First-principles data

r2SCAN gives ordered Ba0.5Ca0.5Ta0.5Nb0.5O3 (F-43m) (+1% uniaxial strain parallel to [001]) a crystallographic density Dx of 6.802 g/cm³, a mean nearest-neighbour distance of 2.183 Å, a shortest Ca–X distance (X in the first shell) of 2.858 Å, a maximum distance from Ca to its first-shell neighbors of 2.875 Å and a strain averaged over the two transverse directions of -0.215 %.
PBEsol predicts that Mn2FePb3 (Cmmm) has a crystallographic density Dx of 11.35 g/cm³, a mean nearest-neighbour distance of 2.717 Å, an a of 5.412 Å, a b of 9.324 Å, a c-axis length of 4.567 Å and an average nearest-neighbor distance at the 6-coordinate Pb site of 2.743 Å.
r2SCAN predicts that LuTeSe2O (P4/nmm) has a crystallographic density Dx of 7.257 g/cm³, a mean nearest-neighbour distance of 2.494 Å, an a of 3.993 Å, a c-axis length of 13.68 Å and an average nearest-neighbor distance at the 4-coordinate Lu site of 2.254 Å.
PBEsol predicts that WCoNiCu (Pmmm) has a crystallographic density Dx of 12.84 g/cm³, a mean nearest-neighbour distance of 2.466 Å, an a of 3.446 Å, a b of 3.530 Å, a c-axis length of 3.881 Å and an average nearest-neighbor distance at the 12-coordinate W site of 2.562 Å.
r2SCAN predicts that AgGaS2 (P-4m2) has a crystallographic density Dx of 4.687 g/cm³, a mean nearest-neighbour distance of 2.360 Å, an a of 3.736 Å, a c-axis length of 6.137 Å and an average nearest-neighbor distance at the 4-coordinate S site of 2.422 Å. In the lab, AgGaS2 (chalcopyrite, I-42d) shows a density of 4.72 g/cm³ (X-ray).
r2SCAN predicts that Ge4SSeTe2 (R3m) (R3m order with 30% unlike pairs) has a crystallographic density Dx of 5.449 g/cm³, a mean nearest-neighbour distance of 2.695 Å, an a of 4.023 Å and a c-axis length of 85.70 Å.
r²SCAN+rVV10 gives MoTiSSe3 (Pm) a crystallographic density Dx of 5.599 g/cm³, a mean nearest-neighbour distance of 2.475 Å, an a of 5.869 Å, a b of 3.393 Å, a c-axis length of 6.147 Å and a conventional-cell β of 90.13 deg.
r2SCAN predicts that MoCo2Ni (I-4m2) has a crystallographic density Dx of 9.666 g/cm³, a mean nearest-neighbour distance of 2.542 Å, an a of 3.595 Å, a c-axis length of 7.245 Å and an average nearest-neighbor distance at the 12-coordinate Mo site of 2.548 Å.